First-principles data

GGA-PBE predicts that R8 Si (under uniaxial strain of -0.5% in the [0001] direction) has a lattice constant a of 9.468 Å, a unit-cell parameter c of 5.635 Å, a mass per unit volume of 2.558 g/cm3, a mean NN distance of 2.368 Å, a min. Si–1NN distance of 2.363 Å and a longest Si–X distance (X = first-shell neighbor) of 2.427 Å. Experiment gives unstrained Si (Fd-3m) a density of 2.33 g/cm³ (bulk).
GGA-PBEsol predicts that LaFeNi₄ (No. 187) has a lattice constant a of 4.968 Å, a unit-cell parameter c of 3.920 Å, a mass per unit volume of 8.511 g/cm3, a mean NN distance of 2.501 Å, a min. Ni–1NN distance of 2.427 Å and a longest Ni–X distance (X = first-shell neighbor) of 2.490 Å.
GGA-PBEsol predicts that GaBP₂ (No. 115) (pressure: 10 GPa) has a lattice constant a of 3.379 Å, a unit-cell parameter c of 5.030 Å, a mass per unit volume of 4.121 g/cm3, a mean NN distance of 2.049 Å, a min. Ga–1NN distance of 2.240 Å and a longest Ga–X distance (X = first-shell neighbor) of 2.240 Å.
GGA-PBEsol predicts that Al2PSb (R3m) (at 2 GPa) has a lattice constant a of 4.066 Å, a unit-cell parameter c of 20.06 Å, a mass per unit volume of 3.586 g/cm3, a mean NN distance of 2.428 Å, a min. Sb–1NN distance of 2.570 Å and a longest Sb–X distance (X = first-shell neighbor) of 2.631 Å.
GGA-PBEsol gives ordered Ge₀.₂₅Si₀.₇₅ (No. 160) (under uniaxial strain of -1.2% in the [0001] direction) a lattice constant a of 3.889 Å, a unit-cell parameter c of 75.07 Å, a mass per unit volume of 3.179 g/cm3, a mean NN distance of 2.350 Å, a min. Si–1NN distance of 2.328 Å and a longest Si–X distance (X = first-shell neighbor) of 2.386 Å.
GGA-PBEsol gives rhombohedral LaGaO3 (R-3c) (-0.75% biaxial strain in the (0001) plane) a lattice constant a of 5.485 Å, a unit-cell parameter c of 13.35 Å, a mass per unit volume of 7.354 g/cm3, a mean NN distance of 2.051 Å, a min. La–1NN distance of 2.391 Å and a longest La–X distance (X = first-shell neighbor) of 2.391 Å. Measurements on unstrained LaGaO3 (high-temperature, LaAlO3 type, R-3c) find a = 5.579, c = 13.54 Å (high-temperature phase, hexagonal axes). Measurements on unstrained LaGaO3 (perovskite, Pnma) find a density of 7.208 g/cm³ (from unit-cell volume).
r²SCAN predicts that Hf2SnGeO8 (Cmmm) (-0.75% biaxial strain in the (010) plane) has a lattice constant a of 6.579 Å, a cell length b of 6.714 Å, a unit-cell parameter c of 6.199 Å, a mass per unit volume of 8.203 g/cm3, a mean NN distance of 1.960 Å and a min. Hf–1NN distance of 2.040 Å.
PBE+U gives CsCdFeF₆ (No. 74) a lattice constant a of 7.761 Å, a cell length b of 7.816 Å and a unit-cell parameter c of 10.83 Å.
PBE+D3(BJ) predicts that In2PBr (Pmn21) (+1.5% uniaxial strain along [100]) has a lattice constant a of 3.915 Å, a cell length b of 11.19 Å, a unit-cell parameter c of 5.433 Å, a mass per unit volume of 4.752 g/cm3, a mean NN distance of 2.668 Å and a min. Br–1NN distance of 2.767 Å.
PBE+D3(BJ) gives ordered Cd₀.₅Hg₀.₅Br₂ (No. 115) ((001) biaxial strain, ε = +1%) a lattice constant a of 4.216 Å, a unit-cell parameter c of 11.21 Å, a mass per unit volume of 5.271 g/cm3, a mean NN distance of 2.652 Å, a min. Hg–1NN distance of 2.668 Å and a longest Hg–X distance (X = first-shell neighbor) of 2.668 Å.
GGA-PBE gives PdNi3Si4 (Pm) (-0.5% uniaxial strain along [100]) a lattice constant a of 5.285 Å, a cell length b of 3.378 Å, a unit-cell parameter c of 5.797 Å, a mass per unit volume of 6.335 g/cm3, a mean NN distance of 2.321 Å and a min. Ni–1NN distance of 2.257 Å.
GGA-PBEsol gives La₂FeAlO₆ (No. 148) (under uniaxial strain of -3% in the [0001] direction) a lattice constant a of 5.412 Å, a unit-cell parameter c of 12.61 Å, a mass per unit volume of 7.114 g/cm3, a mean NN distance of 2.003 Å, a min. O–1NN distance of 1.884 Å and a longest O–X distance (X = first-shell neighbor) of 1.912 Å.
GGA-PBE predicts that Co4NiSi10 (R-3m) has a lattice constant a of 3.793 Å, a unit-cell parameter c of 46.54 Å, a mass per unit volume of 4.943 g/cm3, a mean NN distance of 2.305 Å, a min. Si–1NN distance of 2.282 Å and a longest Si–X distance (X = first-shell neighbor) of 2.693 Å.
GGA-PBE gives ordered SnGe₁.₅Si₀.₅N₄ (No. 6) a lattice constant a of 8.214 Å, a cell length b of 3.189 Å, a unit-cell parameter c of 8.269 Å, a mass per unit volume of 5.189 g/cm3, a mean NN distance of 1.851 Å and a β (conventional cell) of 118.4 degrees.
GGA-PBE gives K3RbSeTe4 (R3m) a lattice constant a of 10.39 Å, a unit-cell parameter c of 12.53 Å, a mass per unit volume of 3.366 g/cm3 and a mean NN distance of 3.085 Å.
GGA-PBE gives InGaN2 (P3m1) (+1.2% uniaxial strain along [1-100]) a lattice constant a of 3.425 Å, a unit-cell parameter c of 11.10 Å, a mass per unit volume of 6.309 g/cm3, a mean NN distance of 2.035 Å, a min. Ga–1NN distance of 1.949 Å and a longest Ga–X distance (X = first-shell neighbor) of 2.066 Å.
PBE+D3(BJ) predicts that RbNaO8Cl2 (R3m) has a lattice constant a of 5.370 Å, a unit-cell parameter c of 25.83 Å, a mass per unit volume of 2.374 g/cm3 and a mean NN distance of 1.697 Å.
PBE+D3(BJ) predicts that TaWS₂Se₂ (No. 156) has a lattice constant a of 3.286 Å, a unit-cell parameter c of 24.78 Å, a mass per unit volume of 8.412 g/cm3, a mean NN distance of 2.491 Å, a min. W–1NN distance of 2.425 Å and a longest W–X distance (X = first-shell neighbor) of 2.546 Å.
GGA-PBE predicts that RbCuTe (No. 129) ((001) biaxial strain, ε = -0.5%) has a lattice constant a of 4.698 Å, a unit-cell parameter c of 8.194 Å, a mass per unit volume of 5.079 g/cm3, a mean NN distance of 3.020 Å, a min. Cu–1NN distance of 2.749 Å and a longest Cu–X distance (X = first-shell neighbor) of 2.749 Å.
r²SCAN gives TiNbRu₄Al₂ (No. 166) ((0001) biaxial strain, ε = -1%) a lattice constant a of 4.273 Å, a unit-cell parameter c of 21.33 Å, a mass per unit volume of 8.848 g/cm3, a mean NN distance of 2.617 Å, a min. Nb–1NN distance of 2.625 Å and a longest Nb–X distance (X = first-shell neighbor) of 2.667 Å.
PBE+D3(BJ) gives VSnSe₄ (No. 10) a lattice constant a of 5.707 Å, a cell length b of 3.531 Å, a unit-cell parameter c of 6.668 Å, a mass per unit volume of 6.005 g/cm3, a mean NN distance of 2.540 Å and a β (conventional cell) of 92.26 degrees.
PBE+U gives Sr₂NiAlO₅ (No. 46) a lattice constant a of 15.37 Å, a cell length b of 5.831 Å and a unit-cell parameter c of 5.384 Å.
GGA-PBE gives Ga2NP (P3m1) (+1.5% uniaxial strain along [11-20]) a lattice constant a of 3.559 Å, a mass per unit volume of 4.716 g/cm3, a mean NN distance of 2.098 Å, a min. N–1NN distance of 1.962 Å, a longest N–X distance (X = first-shell neighbor) of 2.147 Å and an avg. transverse strain ε_T of -0.355 %.
GGA-PBE predicts that LuLaIr₆B₄ (No. 191) (under uniaxial strain of -3% in the [0001] direction) has a lattice constant a of 5.533 Å, a unit-cell parameter c of 6.183 Å, a mass per unit volume of 15.30 g/cm3, a mean NN distance of 2.356 Å, a min. B–1NN distance of 2.199 Å and a longest B–X distance (X = first-shell neighbor) of 2.247 Å.
GGA-PBE predicts that ordered SnS₀.₂Te₀.₈ (No. 139) (under uniaxial strain of -0.75% in the [001] direction) has a lattice constant a of 4.468 Å, a unit-cell parameter c of 31.26 Å, a mass per unit volume of 6.045 g/cm3, a mean NN distance of 3.051 Å, a min. Te–1NN distance of 3.116 Å and a longest Te–X distance (X = first-shell neighbor) of 3.310 Å.
GGA-PBE predicts that Lu₂ErFe (No. 62) has a lattice constant a of 6.968 Å, a cell length b of 8.916 Å and a unit-cell parameter c of 6.122 Å.
GGA-PBE predicts that ordered Cd₀.₂₅Hg₀.₇₅S₀.₅Se₀.₅ (No. 156) (pressure: 8 GPa) has a lattice constant a of 4.140 Å, a unit-cell parameter c of 13.54 Å, a mass per unit volume of 7.735 g/cm3, a mean NN distance of 2.521 Å and an average distance from the Hg site to its 4 nearest neighbors of 2.539 Å.
r²SCAN predicts that Ta₃VO₁₀ (No. 6) has a lattice constant a of 3.893 Å, a cell length b of 3.790 Å, a unit-cell parameter c of 12.73 Å, a mass per unit volume of 6.665 g/cm3, a mean NN distance of 1.849 Å and a β (conventional cell) of 90.11 degrees.
GGA-PBEsol predicts that Zr₅Al₂C₃ (No. 166) ((0001) biaxial strain, ε = -3%) has a lattice constant a of 3.203 Å, a unit-cell parameter c of 52.39 Å, a mass per unit volume of 5.844 g/cm3, a mean NN distance of 2.399 Å, a min. Zr–1NN distance of 2.210 Å and a longest Zr–X distance (X = first-shell neighbor) of 2.331 Å.
GGA-PBEsol gives CaTaO₃ (No. 221) a lattice constant a of 3.987 Å, a mass per unit volume of 7.051 g/cm3, a mean NN distance of 2.158 Å, a min. Ca–1NN distance of 2.819 Å and a longest Ca–X distance (X = first-shell neighbor) of 2.819 Å.
GGA-PBE predicts that YGa₃O₆ (No. 146) ((0001) biaxial strain, ε = -3%) has a lattice constant a of 5.091 Å, a unit-cell parameter c of 14.28 Å, a mass per unit volume of 6.124 g/cm3, a mean NN distance of 1.957 Å, a min. Y–1NN distance of 2.154 Å and a longest Y–X distance (X = first-shell neighbor) of 2.372 Å.
GGA-PBE gives Zr₅C₂N₃ (No. 166) ((0001) biaxial strain, ε = -2.25%) a lattice constant a of 3.213 Å, a unit-cell parameter c of 40.77 Å, a mass per unit volume of 7.139 g/cm3, a mean NN distance of 2.286 Å, a min. N–1NN distance of 2.272 Å and a longest N–X distance (X = first-shell neighbor) of 2.328 Å.